Compound	Symmetry	Theory	Electron mean free path λ (300 K) [nm]
YCoC2	Amm2	phonons alone in PBEsol, at 300 K	5.7